DFT results

- cubic W (wolfram) in Im-3m, under [100] uniaxial compressive stress: r²SCAN shortest W-W distance (among the unstrained crystal's neighbours, at the highest stress) 2.72 Å, longest W-W distance (among the unstrained crystal's neighbours, at the highest stress) 3.29 Å